crystal	method	calculated widest gap near the Fermi level [eV]	calculated gap between filled and empty levels [eV]
wolframite-type indium tantalate	HSE06 hybrid DFT	5.322	5.322